| crystal | symmetry | case | functional | ⟨ε⊥⟩ [%] |
|---|---|---|---|---|
| rhombohedral ordered ZnSi₀.₅Ge₀.₅Se₃ | R3 | under uniaxial strain of +0.75% in the [0001] direction | r²SCAN+D3(BJ) | -0.046 |
| BeS | P42/mnm | +0.5% uniaxial strain along [001] | r2SCAN meta-GGA | -0.128 |